First-principles data

crystal & space group & theory & NN V–O separation [Å] & NN Ni–O separation [Å] \\
\hline
Ni2V2O7 & C2/m & r2SCAN+U & 1.70 & 2.05 \\